{"formula": "trigonal Li2Ca4O5", "sg": "P-3m1, #164", "xc": "r2SCAN", "crystallographic density Dx [g/cc]": 3.13, "decomposition energy ΔEd (compound minus competing phases) [meV per atom]": 13, "E_coh [eV/atom]": 5.20}